1. rearranged m-ZrO2(001) slab with HF adsorbed on the bare surface at an areal density of 8.4 nm⁻², reaction HF(g) → HF(surface, split or whole), 1.07 nm² slab cell: RPA@PBEsol//r2SCAN+rVV10 (remark: not checked against measurements; a rebuilt layer, which a real surface needn't reach) mean ΔE_rxn from zero up to this coverage -1.68 eV
2. initially bare Pd(100), after adsorbing 9.9 Cl per nm², reaction 1/2 Cl2(g) → Cl(surface), 1.21 nm² cell: r2SCAN+rVV10 (remark: this method missed its lab check; its electronic state is in doubt; r2SCAN+rVV10's magnetism here may be an artefact) mean ΔE_rxn from zero up to this coverage -1.67 eV, mean ΔE_rxn from 6.6 nm⁻² up to this coverage -0.79 eV
3. GaN(10-10) + 12.2 Cl/nm² (adsorbed on the bare surface), reaction Cl(g) → Cl(surface), 0.99 nm² slab cell: rev-vdW-DF2//r2SCAN+rVV10 (remark: not checked against measurements; a rebuilt layer, which a real surface needn't reach) mean ΔE_rxn from zero up to this coverage -2.74 eV
4. Ag(100) surface carrying 18.1 adsorbed oxygen atoms per nm², with no termination before adsorption, reaction H2O(g) → O(surface) + H2(g), 1.33 nm² slab cell: rev-vdW-DF2//r2SCAN+rVV10 (remark: r2SCAN+rVV10 missed its lab check; a rebuilt layer, which a real surface needn't reach; the slab may be too thin) mean ΔE_rxn from zero up to this coverage 1.99 eV
5. tetragonal SrTiO3(001) with SrO termination, initially bare, after uptake of 7.4 HBr/nm², reaction HBr(g) → HBr(surface, split or whole), 1.21 nm² slab cell: RPA@PBEsol//r2SCAN+rVV10 (remark: not checked against measurements; a rebuilt layer, which a real surface needn't reach) mean ΔE_rxn from zero up to this coverage -1.88 eV
6. anatase TiO2(001) fluorinated to 4.7 terminal F per nm², following replacement of 2.3 O per nm² with 2 F apiece, reaction O(surface) + F2(g) → 2 F(surface) + 1/2 O2(g), 1.28 nm² slab cell: r2SCAN+rVV10 (remark: not checked against measurements; a rebuilt layer, which a real surface needn't reach) mean ΔE_rxn from zero up to this coverage -4.68 eV
7. HCl-covered AlN(10-10) (9.7 HCl/nm², initially bare), reaction HCl(g) → HCl(surface, split or whole), 0.93 nm² slab cell: HSE06//r2SCAN+rVV10 (remark: not checked against measurements; a rebuilt layer, which a real surface needn't reach) mean ΔE_rxn from 6.5 nm⁻² up to this coverage -0.37 eV
8. Rh(100) surface carrying 7.0 adsorbed sulfur atoms per nm², with no termination before adsorption, reaction 1/2 S2(g) → S(surface), 1.15 nm² slab cell: RPBE//r2SCAN+rVV10 (remark: r2SCAN+rVV10 missed its lab check; its electronic state is in doubt; r2SCAN+rVV10's magnetism here may be an artefact) mean ΔE_rxn from zero up to this coverage -2.91 eV, mean ΔE_rxn from 3.5 nm⁻² up to this coverage -2.73 eV